Computed values

PBEsol+DMFT gives the (11-20) surface of O3-NaTiS2 (R-3m) (3.5 Å film) a largest lasting magnetic moment of any d shell in the paramagnetic regime of 0.713 Bohr magnetons and an instantaneous d-shell moment (maximum over sites) of 1.581 Bohr magnetons.
DFT-PBEsol gives TaW₃Nb (Fmm2, #42) a volume per atom of 16 Å^3/atom.
DFT-HSE06 predicts that a Cd_Ag center in NbPd₉Ag₂ (P4/mmm, #123) (1 out of 4) has a density of states N(E) averaged over approximately E_F ± 0.4 eV of 0.489 states/eV per atom.
TM predicts that a B_Si center (site 1 of 2) in MoSi₇C₈ (I4̄m2, #119) (1 out of 14) (remark: doubtful: it includes the strain energy of another functional's geometry) has a substitution energy of 0.9 eV.
PET-MAD-S 1.6 (machine-learned potential) predicts that Sr2In3GaS8 (P222) has a formation energy per atom of -1.3 eV atom⁻¹.
DFT-r2SCAN predicts that a V_Co⁰ center in HfCoAs (Pnma, #62) (24-atom supercell, referenced to the pure elements) has a ΔE_f of 0.5 eV.
OFR2 gives a Crᵢ⁰ center in AgCrTiS₄ (P2/m, #10) (28-site supercell) (remark: doubtful: the moment doesn't fit the electron count, so bands are partly filled on this k-mesh) a net magnetic moment of the simulation cell (spin only) of 16.25 Bohr magnetons and a highest spin moment of any atom of 3.803 Bohr magnetons.
r²SCAN+rVV10 predicts that SrCo₂GeP (I4mm, #107) (remark: doubtful: it includes the strain energy of another functional's geometry) has a formation energy per atom of -0.6 eV atom⁻¹.